Simulation summary

compound & system & theory & remark & Bader charge on Xe in the core-hole state, including the charge of the hole [e] & change in adsorbate Bader electron population from the ground state to the core-hole state (overestimates electron transfer) \\
\hline
bare anatase-phase TiO$_2$ (101) substrate & Xe atom (bonded to 2 F) of intact adsorbed XeF2, surface concentration Γ = 0.86 nm⁻² & r²SCAN on r²SCAN+rVV10 geometries & at best metastable, as a reacted form is lower; less sure, as electrons probably drifted into a level that the hole pulls down & 1.54 & 0.44 \\